{"compound": "Cu8O2SSe", "space_group": "F-43m", "system": "(001) in-plane biaxial strain of -3%", "method": "DFT (PBEsol)", "effective mass of electrons [m_e]": 0.19}
{"compound": "Ba2ZrTiO6", "space_group": "Pmm2", "system": "-0.8% uniaxial strain along [100]", "method": "DFT (PBEsol)", "effective mass of electrons [m_e]": 0.68}
{"compound": "layered alpha-AlLiO2", "system": "(0001) in-plane biaxial strain of +0.75%", "method": "PBEsol+D3(BJ)", "effective mass of electrons [m_e]": 0.51}
{"compound": "ZrSSe", "system": "sheet, on the lattice of SnSSe", "method": "r2SCAN meta-GGA", "remark": "doubtful", "effective mass of electrons [m_e]": 0.49}
{"compound": "AlGaN8Y6", "space_group": "P3m1", "method": "DFT (PBEsol)", "effective mass of electrons [m_e]": 0.38}
{"compound": "GeHfO8Si2", "space_group": "Imm2", "system": "pressurized to 20 GPa", "method": "DFT (PBEsol)", "effective mass of electrons [m_e]": 0.49}
{"compound": "Al2O6SrZr", "space_group": "R32", "method": "DFT (PBEsol)", "effective mass of electrons [m_e]": 1.79}
{"compound": "CdTeMoO6", "space_group": "P-421m", "system": "+2.4% biaxial strain in the (001) plane, other dimensions held", "method": "rev-vdW-DF2", "effective mass of electrons [m_e]": 1.92}
{"compound": "Sc2InGaO6", "space_group": "Cm", "system": "+2.4% biaxial strain in the (001) plane", "method": "DFT (PBEsol)", "effective mass of electrons [m_e]": 0.43}
{"compound": "ordered Sn0.5Si0.5O2", "space_group": "P2_1", "method": "r2SCAN meta-GGA", "effective mass of electrons [m_e]": 0.58}
{"compound": "3R-MoSSe", "system": "uniaxial strain ε = +1% along [11-20]", "method": "rev-vdW-DF2", "remark": "doubtful", "effective mass of electrons [m_e]": 0.66}
{"compound": "GeLi2O3", "space_group": "Cmc2_1", "method": "PBE+D3(BJ)", "effective mass of electrons [m_e]": 0.53}
{"compound": "fluorite-type O2Sn", "system": "using the ZrO2 cell parameters", "method": "DFT (PBEsol)", "remark": "doubtful: the gap is so narrow that the bands may be inverted", "effective mass of electrons [m_e]": 0.12, "measured": "unstrained O2Sn (P42/mnm): electron mass 0.3 m_e (density-of-states)"}
{"compound": "Ba2NbO6Y", "space_group": "Fm-3m", "system": "(111) in-plane biaxial strain of +2%", "method": "DFT (PBEsol)", "remark": "doubtful: the result may have an error that comes from the set-up or the analysis", "effective mass of electrons [m_e]": 0.64}
{"compound": "La2Lu2O9Y2", "space_group": "P3m1", "system": "uniaxial strain ε = +2.4% along [0001]", "method": "r2SCAN meta-GGA", "effective mass of electrons [m_e]": 1.90}
{"compound": "BN", "space_group": "Fmm2", "method": "rev-vdW-DF2", "effective mass of electrons [m_e]": 0.47}
{"compound": "Ge2N4Si", "space_group": "R3m", "system": "(0001) in-plane biaxial strain of +1.5%", "method": "PBE+D3", "effective mass of electrons [m_e]": 0.38}
{"compound": "O8ScTa2Y", "space_group": "P2", "system": "(001) in-plane biaxial strain of +0.8%", "method": "GLLB-SC", "remark": "doubtful", "effective mass of electrons [m_e]": 2.19}
{"compound": "Ca2Cl7Rb3", "space_group": "I4/mmm", "method": "DFT (PBEsol)", "effective mass of electrons [m_e]": 0.43}
{"compound": "O3W", "space_group": "P-42_1m", "system": "ε_biax = +2.4% in the (001) plane, all other strains zero", "method": "r2SCAN meta-GGA", "remark": "doubtful", "effective mass of electrons [m_e]": 0.48, "measured": "unstrained O3W (P21/c): electron mass 0.9 m_e (298 K, approximate value)"}
{"compound": "LaO3Y", "space_group": "P3m1", "system": "uniaxial strain ε = +1.5% along [0001]", "method": "SCAN", "effective mass of electrons [m_e]": 1.01}
{"compound": "Ba4Zr3SnO12", "space_group": "P4/mmm", "system": "+2% biaxial strain in the (001) plane, other dimensions held", "method": "vdW-DF-cx", "effective mass of electrons [m_e]": 0.58}
{"compound": "Ba3HfTi2O9", "space_group": "Pmm2", "system": "-1.2% biaxial strain in the (100) plane", "method": "r2SCAN meta-GGA", "effective mass of electrons [m_e]": 0.94}
{"compound": "ordered In0.5Ga0.5Se", "space_group": "P-6m2", "system": "using the InGaS2 cell parameters", "method": "PBE+D3(BJ)", "effective mass of electrons [m_e]": 0.45}